Task: estimate the DFT (r2SCAN) result for Y2Zr4Ga3C3 [C2/c].
Answer: resistivity times mean free path along worst axis 74.8 ×10⁻¹⁶ Ω m²

Task: estimate the DFT (r2SCAN) result for Cr1 Cu5 Ga2 [P4/mmm].
Answer: resistivity times mean free path along worst axis 17.2 ×10⁻¹⁶ Ω m²

Task: estimate the DFT (r2SCAN) result for Zr4AgC3 [P63/mmc].
Answer: resistivity times mean free path along worst axis 36.2 ×10⁻¹⁶ Ω m² and spin polarisation of current 7 %

Q: What does DFT (r2SCAN) give for Au2 Ca1 Y1 [P4/mmm]?
A: The resistivity times mean free path along worst axis is 10.9 ×10⁻¹⁶ Ω m².

Task: estimate the DFT (r2SCAN) result for dhcp Pr [P63/mmc].
Answer: resistivity times mean free path along worst axis 14.2 ×10⁻¹⁶ Ω m²

Q: What does DFT (r2SCAN) give for Zr3Ti2Ga3 [P63/mcm]?
A: The resistivity times mean free path along worst axis is 34.3 ×10⁻¹⁶ Ω m² and the spin polarisation of current is -18 %.

Q: What does DFT (r2SCAN) give for MgRu2Al2 [P4/mbm]?
A: The resistivity times mean free path along worst axis is 34.5 ×10⁻¹⁶ Ω m².

Task: estimate the DFT (r2SCAN) result for Ba2 In1 Pd6 Sb1 [R3̄m].
Answer: resistivity times mean free path along worst axis 143 ×10⁻¹⁶ Ω m²